Calculated properties

| Formula | Symmetry | System | Theory | Remark | Result |
|---|---|---|---|---|---|
| Ti2NbRh3 | P4/mmm | neutral rhodium vacancy (14-fold site), 24-atom cell | rMS-RPBEl | - | DOS within ~0.4 eV of E_F 0.774 states/eV per atom |
| Ti4CuBi2 | I4/mcm | (101) surface plane, 4.4 Å film | DFT-LDA | - | electron work function 4.39 eV |
| CaMg4Au2 | P42/mnm | (001) surface plane, 8.9 Å film | DFT (r2SCAN) | - | DOS within ~0.2 eV of E_F 0.301 states/eV per atom |
| Ca3Al2O6 | I4/mmm | - | DFT (PBEsol) | - | calculated maximum bandgap in the neighbourhood of the Fermi energy 2.561 eV; calculated energy of the lowest unoccupied state relative to the highest occupied state 2.561 eV |
| TiNb | - | thin (110)-oriented layer, about 10 Å thick, with Al for the outermost Nb | DFT (r2SCAN) | - | electron work function 4.06 eV |
| BaLa3 | P4/mmm | - | DFT (PBEsol) | - | volume 37.6 Å3/atom |
| Sr2TiPtO6 | I4/m | (100) surface, 5.5 Å film | DFT (r2SCAN) | - | ionization potential (IP) 4.92 eV |
| chalcopyrite BeGeAs2 | - | (110) surface plane, 15.3 Å film | TASK | - | calculated smallest direct gap 1.481 eV |
| Au3InSnBi | R3 | neutral native bismuth interstitial, 24-atom cell, from the pure elements | DFT (r2SCAN) | doubtful: the cells may differ in a second way, such as a distortion that only some of them made, so their differences needn't come from the stated change | formation energy 0.63 eV |
| Y2Sc6O | Fm-3m | Ti substituting for Y, 1 in 8 | DFT (r2SCAN) | - | DOS within ~0.4 eV of E_F 1.443 states/eV per atom |
| perovskite YTiO3 | - | scandium substituting for yttrium, 1 in 8 | DFT (PBEsol) | - | ΔE_sub 0.54 eV |
| ordered Y2NiSi0.5Ge1.5 | Cm | - | DFT (PBEsol) | - | volume 19.0 Å3/atom |